Computed values

Compound & Symmetry & System & Functional & Remark & Result \\
\hline
hexafluoroacetylacetone (enol) adsorbed on bare InP(110) & - & molecularly adsorbed at 0.68 per nm² & r2SCAN+rVV10 & - & net Bader charge on the adsorbate -0.98 e; vacuum level shift on adsorption 0.40 eV \\
bulk solid ZrF4 & C2/c & etch reaction ZrF4(s) + 3 HBr(g) → ZrFBr3(g) + 3 HF(g) & ωB97M-V//r2SCAN+rVV10 & only r2SCAN+rVV10 has a lab check's verdict & overall reaction energy per atom removed 3.26 eV \\
adsorbed SiF2 on Ni–Si-terminated NiSi(010) (lattice constants ordered b < a < c) & - & - & rev-vdW-DF2 & some starts fell apart, so it may be short-lived & shortest bond from adsorbate Si to surface Si 2.36 Å; longest F-Si bond length within the adsorbate 1.62 Å \\
subsurface interstitial O under the Nb(110) surface & - & 1.6 O atoms/nm², most stable site 2.15 to 4.3 Å deep & rev-vdW-DF2 & - & height of O above the clean surface's top atoms -3.37 Å; distance from O to the nearest Nb 2.04 Å; Bader charge of O -1.34 e \\